Formula; Case; Functional; Result
clean Si(111)-2×2 with adatoms; "reaction SiH3Cl(g) → SiH3* + Cl* (dissociative adsorption; SiH3 goes to the Si rest atom and Cl to the Si adatom) at an adatom and the nearest rest atom (bare Si and bare Si), simulation box cross-sectional area: 1.54 nm2"; r2SCAN+rVV10; "zero-point energy correction to the activation barrier from the adsorbed state 0.00 eV; zero-point energy correction to the transition-state energy relative to the separated reactants 0.01 eV; ZPE correction to E_ads (before reaction) 0.01 eV; zero-point correction to the reaction energy (from the separated reactants to the product) 0.02 eV"
α-cristobalite SiO2(101) with 4.9 Q3 silanols (single Si-OH) per nm²; "reaction O-Hf(OEt)3* + H2O → O-Hf(OH)(OEt)2* + EtOH (co-reactant's ligand exchange; following O-H* + Hf(OEt)4 → O-Hf(OEt)3* + EtOH; the grafted Hf is bonded to one O and one OH of the surface), slab model with a 1.63 nm² lateral cell"; r2SCAN+rVV10; "zero-point energy correction to the activation energy from the adsorbed state -0.10 eV; zero-point energy correction to the transition-state energy relative to the separated reactants 0.02 eV; ΔZPE_ads before reaction 0.12 eV; ZPE correction to the reaction energy, separated reactants → separated products 0.05 eV"
2×1-reconstructed Si(001), otherwise H-terminated; "reaction Si2H5* → SiH* + SiH4(g) (elimination from an adsorbed fragment; the group's SiH3 leaves with one of its own H atoms) at the two atoms of one dimer (Ge-Si2H5 and Ge-H), slab model with a 2.36 nm² lateral cell"; r2SCAN+rVV10; "ΔZPE of the activation barrier, relative to the path's initial state -0.05 eV; change in zero-point energy on reaction to the separated products -0.06 eV"
Ge(111) surface with H termination; "reaction SiH2Cl2(g) + H* → SiH2Cl* + HCl(g) (exchange with a surface group; the two bonds swap partners) at a surface Ge atom, slab model with a 1.25 nm² lateral cell"; r2SCAN+rVV10; "zero-point energy correction to the activation energy from the adsorbed state -0.07 eV; zero-point energy correction to the transition-state energy relative to the separated reactants -0.06 eV; ΔZPE_ads before reaction 0.01 eV; ZPE correction to the reaction energy, separated reactants → separated products -0.05 eV"